Simulation summary

| Formula | Space group | System | Method | Remark | Ionization energy [eV] | measured |
|---|---|---|---|---|---|---|
| MgZnO₂(100) | Pna2₁ | 11.3 Å thin film | r²SCAN | - | 5.70 | - |
| Ga2PBi | I-42d | (110) surface, 4.2 Å film | HISS | - | 5.48 | - |
| VSe₂H | - | point defect v_H⁰ in a sheet, 48-atom host supercell | r²SCAN | - | 5.78 | - |
| InTe | - | point defect V_Te⁰ in a sheet, 36-atom host supercell | SCAN | - | 5.31 | - |
| BeHgS₂(110) | I4̄2d | 3.8 Å thin film | r²SCAN | - | 6.66 | - |
| Cu₂CdSiS₄(100) | I4̄2m | 13.5 Å thin film | HISS | - | 7.10 | - |
| BaPtTeO₆(112̄0) | P312 | 7.9 Å thin film | r2SCAN+rVV10 | doubtful: the cells may differ in a second way, such as a distortion that only some of them made, so their differences needn't come from the stated change | 5.80 | - |
| PbCdSe₂(101̄0) | P6₃mc | 7.3 Å thin film | rev-vdW-DF2 | - | 5.47 | - |
| K₂Pd₃Te₄(001) | Fmmm | 6.7 Å thin film | r2SCAN+SOC | - | 3.60 | - |
| Hf₃TiS₄Se₄ | Pm | two-dimensional structure, 1 layer thick | rVV10 | - | 5.84 | - |
| HgZnSeTe(100) | Pmn2₁ | 8.5 Å thin film | r²SCAN | - | 5.48 | - |
| α-cristobalite SiO2 | P41212 | (101) surface, 12.3 Å film | v2-sregTM | - | 8.42 | SiO2 (amorphous): ionisation energy 9.4 eV |
| Cd₂OS(010) | Cm | 3.9 Å thin film | LDA | - | 6.16 | - |
| Pb₂CdSe₃(101̄0) | P3̄m1 | 7.3 Å thin film | r²SCAN | - | 5.07 | - |
| PbGe₂Br₆ | - | two-dimensional structure | HISS | - | 7.44 | - |
| InBSb₂(112̄0) | P3m1 | 8.1 Å thin film | r²SCAN | - | 4.62 | - |
| La₂ZnPtO₆(112̄0) | R3̄ | 11.4 Å thin film | WC | - | 5.29 | - |
| Mg₂BrI₃ | Pm | two-dimensional structure, N = 3 layers | r2SCAN+D3(BJ) | - | 6.65 | - |
| RbAg₂Cl₃ | - | (010)-oriented film, thickness ≈ 8 Å, indices referred to the ordered cell | LDA | - | 5.85 | - |
| GaAl₄N₅(100) | I4̄ | 10.4 Å thin film | HSE06 | - | 6.50 | - |
| LaAs₂(001) | P2₁/c | 20.3 Å thin film | PBEsol | - | 3.54 | - |
| Zr₆PS₉Te₂ | - | two-dimensional structure, mid pair | HSE06 | - | 6.34 | - |
| SrCuAs | P63/mmc | (11-20) surface, 4.2 Å film | HSE06 | doubtful: this k-mesh is coarse for a metal | 3.92 | - |
| CaOBr | C2/m | two-dimensional structure, N = 3 layers | HSE06+D3 | - | 8.30 | - |
| SnInS₂Br | P2₁/m | two-dimensional structure, 1 layer thick | LDA | - | 6.36 | - |
| SrAl₂Te₄(100) | I422 | 12.3 Å thin film | TASK | - | 5.91 | - |
| In₂Ga₃P₂Sb₃(010) | Cm | 8.5 Å thin film | HISS+SOC | - | 5.42 | - |
| CeY₃S₆(010) | P2₁/m | 3.9 Å thin film | PBEsol | - | 3.90 | - |
| PbCO₂Cl(110) | C2/m | 4.1 Å thin film | BLYP | - | 6.65 | - |
| WTe2 | P-6m2 | sheet, 1 layer | rev-vdW-DF2 | - | 4.80 | - |
| orthorhombic Cu₂CdGeSe₄(010) | - | 13.7 Å thin film | PBEsol | - | 5.01 | - |
| WMoSSe3 | Pmc21 | sheet, 3 layers | HSE06+D3 | doubtful | 5.85 | - |